Simulation summary

1. Ba4Ag2AsP (space group P2/m): DFT (r2SCAN) average of the 6 shortest interatomic distances from the Ag site 3.597 Å
2. K2Ag2ZrSe4 (space group No. 12): DFT (r2SCAN) average of the 6 shortest interatomic distances from the Ag site 2.741 Å